First-principles data

F$_8$LaSr$_2$ in Immm | r2SCAN+SOC | average DOS within approximately ±0.4 eV of the Fermi level: 0.461 states/eV per atom
Fe$_6$NiPt$_5$(001) surface in Immm, film thickness 16.9 Å | PET-OMat-S (machine-learned potential) | surface energy γ: 2.12 J/m^2
KRbS(010) surface in Pnma, film thickness 9.9 Å | MGGAC | E$_{vac}$ − E$_{VBM}$: 3.29 eV
BaBi$_2$CaZn in Cmc2$_1$ | DFT (PBEsol) | formation energy from the elements: -0.74 eV atom⁻¹
AsB$_2$Nb$_5$ in Fmmm | BEEF-vdW | average DOS within approximately ±0.4 eV of the Fermi level: 0.315 states/eV per atom
Ga$_2$In$_2$IrSr in Pmma | hybrid DFT (HSE06) | average DOS within approximately ±0.4 eV of the Fermi level: 0.239 states/eV per atom
Sc$_4$SiTe$_3$(100) surface in I4/mmm, film thickness 8.5 Å | hybrid DFT (HSE06) | calculated bandgap energy: 0.00 eV
NiRuSn$_2$Ta$_2$(110) surface in I-42d, film thickness 4.3 Å | DFT (r2SCAN) | E$_{vac}$ − E$_{VBM}$: 4.38 eV